DFT results

beryllium silicon nitride in Pbam
functional: r²SCAN
total magnetic moment per atom: 0.00 Bohr magnetons per atom

Ca16CuTi15O48 in P-1
functional: r2SCANh
remark: the magnetic order is undecided
total magnetic moment per atom: 0.01 Bohr magnetons per atom